Computed values

Formula  Space group  Method  Remark  Formation energy [eV/atom]
Sc4VFe3O12  P-1  r²SCAN  -  -2.81
TaNb3Ni12  Immm  MACE-MPA-0 (machine-learned potential)  -  -0.30
YTi2Ni9  R-3m  SevenNet-l3i5 (machine-learned potential)  -  -0.41
Ta10Ge5Si  I422  BEEF-vdW  doubtful: it includes the strain energy of another functional's geometry  -0.36